{"formula": "1T-PtSe2", "sg": "P-3m1", "case": "Cl substituting for Se, under -1.5% of biaxial strain in the (0001) plane, 1 in 18", "xc": "PBE+D3(BJ)", "density of electronic states g(E) within roughly 0.4 eV on either side of the Fermi level [states/eV per atom]": 0.301}
{"formula": "orthorhombic Si₃CGe₂", "sg": "Imm2", "case": "point defect Ga_Si (next to 2 C), ε_biaxial = +1.6%, strain plane (001) in the ordered-cell basis, Ga doping level 16.7%", "xc": "DFT (PBEsol)", "density of electronic states g(E) within roughly 0.4 eV on either side of the Fermi level [states/eV per atom]": 0.197}
{"formula": "tetragonal tungsten hemiboride", "sg": "I4/mcm", "case": "point defect Ta_W, 1 out of 16", "xc": "DFT-LDA", "density of electronic states g(E) within roughly 0.4 eV on either side of the Fermi level [states/eV per atom]": 0.530}
{"formula": "orthorhombic ScTiN₂", "sg": "Pmmn", "xc": "DFT-LDA", "density of electronic states g(E) within roughly 0.4 eV on either side of the Fermi level [states/eV per atom]": 0.301}
{"formula": "hexagonal NbWSe₄", "sg": "P6̄m2", "case": "neutral point defect V_Se (next to 3 Nb), calculated in a cell of 24 atoms", "xc": "rVV10", "density of electronic states g(E) within roughly 0.4 eV on either side of the Fermi level [states/eV per atom]": 0.271}
{"formula": "Hf3Zr2N5", "sg": "Immm", "case": "neutral Zr-on-Hf antisite (site 2 of 2), 30-atom cell", "xc": "DFT (PBEsol)", "density of electronic states g(E) within roughly 0.4 eV on either side of the Fermi level [states/eV per atom]": 0.304}
{"formula": "monoclinic W₅Mo₂C₇", "sg": "Cm", "xc": "DFT (PBE)", "density of electronic states g(E) within roughly 0.4 eV on either side of the Fermi level [states/eV per atom]": 0.178}
{"formula": "A15 Nb₃Au", "xc": "r2SCAN+rVV10", "density of electronic states g(E) within roughly 0.4 eV on either side of the Fermi level [states/eV per atom]": 1.143, "isotropic shear modulus μ (Hill approximation) [GPa]": 68.79, "Young's modulus E in the Hill approximation [GPa]": 185.0, "elastic stiffness constant C11 [GPa]": 371.4, "elastic stiffness constant C12 [GPa]": 112.5, "elastic stiffness constant C44 [GPa]": 43.77}